First-principles data

Task: estimate the DFT (r2SCAN) result for Al2CaRh2 (100) in P4/mbm (3.7 Å film).
Answer: surface energy σ 1.95 J/m^2

Q: What does HSEsol give for Ag2GeS3 (010) in Cc (12.1 Å film)?
A: The ionisation energy is 6.47 eV.

Task: estimate the DFT (r2SCAN) result for Au2CuNi3Sn6 in P-31m.
Answer: density of states N(E) averaged over approximately EF ± 0.4 eV 0.413 states/eV per atom

Q: What does LAK give for Cd substituting for Ge in alpha-quartz GeO2 in P3121 (1 in 9)?
A: The net magnetic moment of the simulation cell (spin only) is 2 μB and the maximum site-projected spin moment is 0.708 μB.

Task: estimate the r2SCAN+SOC result for Ge3Sc2Si3 in C2/m.
Answer: density of states N(E) averaged over approximately EF ± 0.4 eV 0.332 states/eV per atom

Task: estimate the rev-vdW-DF2 result for the Sn_{La}× defect (next to 2 La, 2 Pd and 5 Sn) in La4PdSn3 in Pmm2 (32-atom cell).
Answer: density of states N(E) averaged over approximately EF ± 0.4 eV 0.879 states/eV per atom

Q: What does hybrid DFT (HSE06) give for Co2Cu2Pt in Immm (remark: doubtful: the cells may be in different spin or electronic states, so their differences needn't come from the stated change)?
A: The density of states N(E) averaged over approximately EF ± 0.2 eV is 0.290 states/eV per atom, the DOS spin polarization near EF is -27.40 % and the maximum site-projected spin moment is 2.246 μB.

Q: What does rVV10 give for a free-standing 2D crystal of GaInSTe in R3m (1 layer)?
A: The formation enthalpy is -0.38 eV/atom.